formula  space group  case  theory  remark  result  measured
PdNbHf  P4/nmm  -  r2SCAN  -  volume 18 Å³ per atom  -
Au$_{2}$PtLa$_{8}$  -  (110)-cut slab, slab thickness of about 10 Å, surface indexed in the ordered cell  PBEsol  -  cell parameter a 6.888 Å; unit cell dimension b 9.783 Å; mean NN distance 2.950 Å; separation of the outermost nuclei along the surface normal 9.411 Å  -
ordered Cd$_{0.25}$Zn$_{0.75}$S$_{0.75}$Se$_{0.25}$  Pmm2  Te at the Se position, substitution level 1/4  r2SCAN  -  cell parameter a 3.952 Å; unit cell dimension b 3.954 Å; c 11.28 Å; average distance from the impurity site to the 4 nearest atoms 2.576 Å; relative change in volume per atom 1.566 %  -
zircon-type HfSiO$_{4}$  -  -  vdW-DF-C09  -  computed energy gap 5.2 eV  HfSiO4 (amorphous): band gap 6.0 eV
RhCoAl2  Fm-3m  -  AM05  -  N(E) within ~0.4 eV of E$_{F}$ 0.408 states/eV per atom  -
ZrHf$_{2}$NaO$_{6}$  Cm  -  vdW-DF  doubtful: it includes the strain energy of another functional's geometry  mixing enthalpy with respect to Cm NaZr$_{3}$O$_{6}$ and Cm NaHf$_{3}$O$_{6}$ -12.23 meV/atom  -
WPt3  Pmmn  (001) surface, 9.7 Å film  MS-B86bl  -  work function φ 5.2 eV  -
AlIn$_{2}$N$_{3}$  I$\bar{4}$m2  (1 0 0) surface, slab thickness = 10.1 Å  LDA  -  computed lowest direct band-gap energy E$_{dir}$ 0.678 eV  -
AlZnNO  Pca2$_{1}$  (1 0 0) surface, slab thickness = 5.5 Å  HSE06  -  mean NN distance 1.783 Å; z$_{max}$ − z$_{min}$ of the slab's atomic positions 3.977 Å; shortest interatomic contact 1.719 Å  -
Ba2NiBiO6  Fm-3m  -  PBEsol  doubtful  N(E) within ~0.4 eV of E$_{F}$ 0.631 states/eV per atom  -
V$_{2}$Nb$_{2}$C$_{3}$  C2/m  -  HSE06  -  computed energy gap 0.0 eV  -
InNi$_{3}$  Pm$\bar{3}$m  Ge at the In position, 12.5% Ge doping  MS-PBEl  -  N(E) within ~0.4 eV of E$_{F}$ 0.676 states/eV per atom; spin polarisation in the vicinity of the Fermi level -43.70 %; total magnetic moment per cell 7.308 μB; maximum site-projected spin moment 0.361 μB  -
Bi$_{2}$S$_{3}$  P$\bar{1}$  neutral Bi monovacancy (site 3 of 3), S-rich environment, 30 atoms per supercell  r2SCAN  -  formation energy E$_{f}$ 1.8 eV  -
IrMoTaTi  F$\bar{4}$3m  -  PBEsol  -  computed energy gap 0.0 eV  -
SnAlZn$_{2}$Ba  I4mm  -  PET-MAD-S 1.6 (machine-learned potential)  without LO-TO splitting  ω$_{max}$(Γ) 255 cm⁻¹  -
CoRuMoTi$_{3}$  P4mm  Fe at the Mo position, substitution level 1/4  PBEsol  -  substitution energy -0.7 eV  -